When a (110)-oriented film of Pt$_4$Pd$_5$Zn$_4$ (≈14-Å-thick layer, indices in the ordered crystal's lattice basis) is calculated with hybrid DFT (HSE06), the work function is 4.9 eV.
We ran BEEF-vdW on a rhombohedral Hf$_2$ZrNbN$_3$(11-20) slab (R3m) (4.8 Å thick) and found that its work function is 3.6 eV.
We ran DFT (r2SCAN) on a tetragonal Ta$_2$Si(100) slab (I4/mcm) (12.3 Å thick) and found that its work function is 3.8 eV.
We ran vdW-DF2 on a (110)-oriented film of MnRhTe (≈11-Å-thick layer with the outermost Mn substituted by Cd, indices in the ordered crystal's lattice basis) and found that its work function is 4.7 eV.
We ran hybrid DFT (HSE06) on an orthorhombic HfNb$_2$TiO$_8$(010) slab (Imm2) (10.1 Å thick) (remark: doubtful: a label or description may not fit the structure that was computed) and found that its work function is 4.3 eV.
When the (11-20) surface of Zr2PtPdGa2 (P-6m2) (6.7 Å film) is calculated with optPBE-vdW, the work function is 4.7 eV.
We ran DFT (PBEsol) on a hexagonal Ni$_3$Fe(0001) slab (P6$_3$/mmc) (4.0 Å thick) and found that its work function is 5.1 eV.
We ran hybrid DFT (HSE06) on a monoclinic Hf$_2$Co$_4$Ga$_3$(001) slab (C2/m) (7.8 Å thick) (remark: doubtful) and found that its work function is 4.7 eV.
We ran BEEF-vdW on a rhombohedral FeCo$_2$Ni(11-20) slab (R3m) (7.4 Å thick) and found that its work function is 4.5 eV.
When a (101)-oriented film of MgZr$_2$Au$_3$ (approximately 12 Å in thickness, {301}-oriented with respect to the parent tetragonal axes) is calculated with DFT (r2SCAN), the work function is 3.9 eV.
When the (010) surface of Hf2Mo3Ge4 (P21/c) (10.2 Å film) is calculated with r2SCAN+D3(BJ), the work function is 3.8 eV.
When a nanosheet of monoclinic ZrTaSnSe$_6$ (Cm) (2-layer-thick film) is calculated with TM (remark: doubtful), the work function is 5.3 eV.
We ran DFT (PBEsol) on a cubic Mn$_2$FeAs(110) slab (F-43m) (4.0 Å thick) and found that its work function is 4.1 eV.
We ran optB86b-vdW+SOC on a tetragonal MnPdAl$_2$(110) slab (P4/mmm) (4.0 Å thick) and found that its work function is 4.7 eV.
We ran DFT (PBEsol) on a tetragonal Nb$_4$VMn$_5$(110) slab (P4/mmm) (8.5 Å thick) (remark: doubtful) and found that its work function is 4.6 eV.
When a tetragonal Ga$_4$NPAs$_2$(100) slab (I-42m) (8.0 Å thick) is calculated with HISS (remark: doubtful: the run may have ended in a false, metastable or unconverged electronic or spin state), the work function is 4.8 eV.